Calculated properties

r2SCAN gives AgSbSO2F6 (space group P21/c) an average QTAIM atomic volume of Ag of 19.1 Å³, an average QTAIM atomic volume of Sb of 8.2 Å³, an average QTAIM atomic volume of S of 14.1 Å³, an average QTAIM atomic volume of O of 17.1 Å³ and an average QTAIM atomic volume of F of 15.3 Å³.
r2SCAN+rVV10 gives K3LaEr2Se6 (space group C2/m) an average QTAIM atomic volume of K of 21.4 Å³, an average QTAIM atomic volume of La of 21.8 Å³, an average QTAIM atomic volume of Er of 15.9 Å³ and an average QTAIM atomic volume of Se of 38.8 Å³.
r2SCAN gives Ni13In9 (space group C2/m) an average QTAIM atomic volume of Ni of 13.1 Å³ and an average QTAIM atomic volume of In of 16.5 Å³.
r2SCAN+rVV10 predicts that In4SnBi4 (space group I4/m) has an average QTAIM atomic volume of In of 25.3 Å³, an average QTAIM atomic volume of Sn of 28.0 Å³ and an average QTAIM atomic volume of Bi of 32.2 Å³.
r2SCAN predicts that Sr2Pd3AgAs4 (space group P-4m2) has an average QTAIM atomic volume of Sr of 18.5 Å³, an average QTAIM atomic volume of Pd of 20.3 Å³, an average QTAIM atomic volume of Ag of 19.6 Å³ and an average QTAIM atomic volume of As of 21.8 Å³.
r2SCAN gives K2Ag3F8 (space group P4/mmm) an average QTAIM atomic volume of K of 19.7 Å³, an average QTAIM atomic volume of Ag of 15.0 Å³ and an average QTAIM atomic volume of F of 15.0 Å³.
r2SCAN predicts that Ti4MnPt5 (space group Pmmm) has an average QTAIM atomic volume of Ti of 9.7 Å³, an average QTAIM atomic volume of Mn of 10.8 Å³ and an average QTAIM atomic volume of Pt of 20.6 Å³.
r2SCAN predicts that Y3Mg3PtAu2 (space group P-62m) has an average QTAIM atomic volume of Y of 16.9 Å³, an average QTAIM atomic volume of Mg of 7.5 Å³, an average QTAIM atomic volume of Pt of 45.8 Å³ and an average QTAIM atomic volume of Au of 40.4 Å³.
r2SCAN predicts that ordered Ba0.25Sr0.75Al2 (space group R3m) has an average QTAIM atomic volume of Ba of 26.3 Å³, an average QTAIM atomic volume of Sr of 19.7 Å³ and an average QTAIM atomic volume of Al of 25.4 Å³.
r2SCAN+rVV10 gives C2H4K2N8O2 (space group P21/c) an average QTAIM atomic volume of K of 19.5 Å³, an average QTAIM atomic volume of C of 6.6 Å³, an average QTAIM atomic volume of O of 19.3 Å³, an average QTAIM atomic volume of N of 13.3 Å³ and an average QTAIM atomic volume of H of 1.8 Å³.
r2SCAN predicts that RaMn2P2 (space group I4/mmm) has an average QTAIM atomic volume of Ra of 29.9 Å³, an average QTAIM atomic volume of Mn of 13.1 Å³ and an average QTAIM atomic volume of P of 27.6 Å³.
r2SCAN predicts that Cu2TiSn (space group P4/mmm) has an average QTAIM atomic volume of Cu of 14.9 Å³, an average QTAIM atomic volume of Ti of 10.9 Å³ and an average QTAIM atomic volume of Sn of 20.7 Å³.